monoclinic BiMoN3 (C2/c, #15) / HSE / median energy of the optical transitions 4.460 eV
monoclinic I6LuSb (C2, #5), ultrathin sheet, 1-layer / rVV10 / cleavage energy 0.3 J/m²
tetragonal Al3Ti2 (P4/m, #83), (110)-oriented surface, 4.4 Å thick / EAM (force field) / surface energy 1.6 J/m²
rhombohedral CoRh3Ru3 (R3m, #160), Cu-for-Ru substitution (site 3 of 3), 8.33% Cu substitution / GGA-PBEsol / density of states within about 0.4 eV of the Fermi level 1.226 states/eV per atom / spin polarisation near the Fermi level -5.41 % / net spin moment of the cell 7.903 μB / largest spin moment on one atom 1.798 μB
Ti4SiBi2, (101) film, about 9 Å thick (on the ordered crystal's own axes), with Sc for the outermost Ti / r²SCAN (remark: doubtful) / work function 3.4 eV
monoclinic Pd4Ru3 (C2/m, #12) / HSE / calculated band gap 0.0 eV
zirconium nitride chloride, O-for-N substitution in a sheet, 1 in every 8 substituted / r2SCAN+rVV10 (remark: doubtful) / work function 4.0 eV
rhombohedral CoNiSi2V2 (R-3m, #166), (11-20)-oriented surface, 3.8 Å thick / GGA-PBEsol / density of states within about 0.2 eV of the Fermi level 0.998 states/eV per atom / spin polarisation near the Fermi level -15.92 % / largest spin moment on one atom 1.220 μB
tetragonal Au2CuTi (P4/mmm, #123), (110)-oriented surface, 8.4 Å thick / BEEF-vdW / net magnetic moment 0.3 μB per atom
stibnite antimony sulfide (Pnma, #62), Pd-for-Sb substitution (3-fold site), 1 in every 16 substituted / r²SCAN (remark: doubtful: the moment doesn't fit the electron count, so bands are partly filled on this k-mesh) / net spin moment of the cell 0.810 μB / largest spin moment on one atom 0.088 μB
tetragonal Co2PdSc3 (P4/mmm, #123), (110)-oriented surface, 8.9 Å thick / r²SCAN / mean distance to the nearest neighbour 2.659 Å / distance between the film's outermost nuclei 6.867 Å / shortest distance between two atoms 2.565 Å
rhombohedral Ba3CoMn2O9 (R3m, #160), neutral vacancy on the O sublattice (site 2 of 3), 30-atom simulation cell / GGA-PBEsol / density of states within about 0.4 eV of the Fermi level 0.369 states/eV per atom / spin polarisation near the Fermi level -49.17 % / net spin moment of the cell 2 μB / largest spin moment on one atom 2.324 μB
monoclinic Fe8Hf3Sn (Cm, #8), Cu-for-Fe substitution (site 2 of 4), 1 in every 24 substituted / r²SCAN (remark: doubtful: it includes the strain energy of another functional's geometry) / substitution energy 0.8 eV
TaWV2S8 (P-6m2), neutral H interstitial, 36-atom cell / optPBE-vdW / density of states within about 0.4 eV of the Fermi level 0.415 states/eV per atom / spin polarisation near the Fermi level -19.62 % / net spin moment of the cell 4.117 μB / largest spin moment on one atom 0.854 μB
orthorhombic Cd3S4TeZn2 (Imm2, #44), neutral vacancy on the Cd sublattice (site 3 of 3), 30-atom supercell, referenced to the pure elements / r²SCAN / formation energy 4.1 eV
In2Ga3AlN6 (R3), P substituting for N (site 4 of 4), 1 in 12 / HSE (remark: doubtful: it includes the strain energy of another functional's geometry) / substitution energy 1.3 eV
NbMo3 (Fm-3m), (110) surface, 4.5 Å film / SevenNet-0 (machine-learned potential) / surface energy 2.3 J/m²
rhombohedral Au4InMgSc2 (R-3m, #166), (11-20)-oriented surface, 9.4 Å thick / r²SCAN / density of states within about 0.2 eV of the Fermi level 0.596 states/eV per atom
Ga3AlP3As (Pm), neutral P vacancy (next to 4 Ga), 32-atom cell, from the pure elements / DFT-LDA (remark: doubtful: it includes the strain energy of another functional's geometry) / formation energy 3.5 eV
monoclinic Pb6S5Te (P2/m, #10) / r2SCAN+rVV10 / volume 27 Å³ per atom
monoclinic AuFe2Pd8 (C2/m, #12), (100)-oriented surface, 13.2 Å thick / EAM (force field) / surface energy 1.8 J/m²
Nb6Ni7 mu phase, (10-11)-oriented surface, 12.4 Å thick / r²SCAN / calculated band gap 0.0 eV
AcTlI, neutral I vacancy in a sheet, 24-atom cell / HSE (remark: doubtful) / ionization potential 3.7 eV
tetragonal Bi2Pd4Sr (P4_2/mnm, #136), (001)-oriented surface, 10.9 Å thick / GGA-PBEsol / density of states within about 0.2 eV of the Fermi level 0.657 states/eV per atom
monoclinic Cl4F2OsRb2 (C2/m, #12), neutral vacancy on the F sublattice, 36-atom supercell, referenced to the pure elements / GGA-PBEsol / formation energy 4.6 eV
rhombohedral BaGe2Pd (R-3m, #166), (10-10)-oriented surface, 12.4 Å thick / GGA-PBEsol / work function 3.5 eV
tetragonal Nb14RhTa (P4/mmm, #123) / r²SCAN / lattice constant a 6.563 Å / lattice constant c 6.553 Å
hexagonal titanium ditelluride (P6_3mc, #186), S-for-Te substitution (site 1 of 2), 1 in every 16 substituted / optPBE-vdW / substitution energy -1.1 eV
cubic Ru9Sb8Zn7 (Fm-3m, #225) / OFR2 (remark: doubtful: it includes the strain energy of another functional's geometry) / formation energy -0.2 eV per atom
tetragonal Ag5BiMg4 (P4/mmm, #123) / PET-OMat-S (machine-learned potential) / lowest optical phonon at the zone centre (negative if imaginary) 27.39 cm⁻¹
rhombohedral CN3Nb3Ti (R3m, #160), (11-20)-oriented surface, 4.6 Å thick / r²SCAN / calculated band gap 0.0 eV
trigonal Bi3CoLa9Ni2 (P-3m1, #164) / r²SCAN / density of states within about 0.4 eV of the Fermi level 0.993 states/eV per atom